DFT results

gaseous Mg(NEtMe)(OH), name: (ethylmethylamido)(hydroxo)magnesium by B2GP-PLYP-D3(BJ)//ωB97X-D3(BJ) (remark: not checked against measurements) -> vertical ionisation energy (VIE) 7.46 eV, adiabatic ionization energy 7.23 eV, adiabatic electron affinity 0.31 eV, anion VDE 0.93 eV
gaseous SnMe3(NC4H8), name: trimethyl(pyrrolidino)tin by ωB97M-V//ωB97X-D3(BJ) (remark: not checked against measurements) -> vertical ionisation energy (VIE) 7.56 eV, adiabatic ionization energy 6.76 eV
gaseous HCOOH, name: formic acid by r2SCAN-D4//ωB97X-D3(BJ) (remark: this method's mean absolute error is over its lab check's limit) -> vertical ionisation energy (VIE) 11.25 eV
gaseous GaH2Cl, name: chlorodihydridogallium by ωB97M-V//ωB97X-D3(BJ) -> vertical ionisation energy (VIE) 11.00 eV
gaseous TiH3(SH), name: trihydrido(sulfanyl)titanium by r2SCAN-D4//ωB97X-D3(BJ) (remark: not checked against measurements) -> vertical ionisation energy (VIE) 10.35 eV, first adiabatic ionization energy (cation relaxes to a rearranged structure) 7.62 eV, VEA 1.25 eV, adiabatic electron affinity 1.72 eV, anion VDE 1.92 eV
gaseous TiCpH3, name: (cyclopentadienyl)trihydridotitanium by r2SCAN-D4//ωB97X-D3(BJ) (remark: not checked against measurements) -> vertical ionisation energy (VIE) 9.53 eV, first adiabatic ionization energy (cation relaxes to a rearranged structure) 6.74 eV, VEA 0.66 eV, adiabatic electron affinity 1.09 eV, anion VDE 1.32 eV
gaseous Rh(MeCp)(cod), name: (1,5-cyclooctadiene)(methylcyclopentadienyl)rhodium by PBE0-D3(BJ)//ωB97X-D3(BJ) (remark: not checked against measurements) -> vertical ionisation energy (VIE) 6.82 eV, adiabatic ionization energy 6.38 eV
gaseous CH2(SiMe3)2, name: bis(trimethylsilyl)methane by r2SCAN-D4//ωB97X-D3(BJ) (remark: this method's mean absolute error is over its lab check's limit) -> vertical ionisation energy (VIE) 9.02 eV
gaseous InF3(OMe2), name: (dimethyl ether)trifluoroindium by B2GP-PLYP-D3(BJ)//ωB97X-D3(BJ) (remark: not checked against measurements) -> vertical ionisation energy (VIE) 12.17 eV, first adiabatic ionization energy (cation fragmented but still loosely held together) 10.54 eV, VEA 0.22 eV, electron affinity (adiabatic, anion in loosely held pieces) 1.53 eV, vertical detachment energy (VDE) of the anion as a loosely bound fragment complex 3.87 eV
gaseous CHCl2Br, name: bromodichloromethane by PBE0-D3(BJ)//ωB97X-D3(BJ) -> vertical ionisation energy (VIE) 10.57 eV, adiabatic ionization energy 10.36 eV
gaseous TiCl4(NCMe), name: (acetonitrile)tetrachlorotitanium by ωB97M-V//ωB97X-D3(BJ) (remark: not checked against measurements) -> vertical ionisation energy (VIE) 10.57 eV, adiabatic ionization energy 9.51 eV, VEA 2.12 eV, electron affinity (adiabatic, anion in loosely held pieces) 3.17 eV, vertical detachment energy (VDE) of the anion as a loosely bound fragment complex 3.96 eV
gaseous Ga(Me-amd), name: (N,N'-dimethylacetamidinato)gallium by r2SCAN-D4//ωB97X-D3(BJ) (remark: not checked against measurements) -> vertical ionisation energy (VIE) 7.34 eV, adiabatic ionization energy 7.15 eV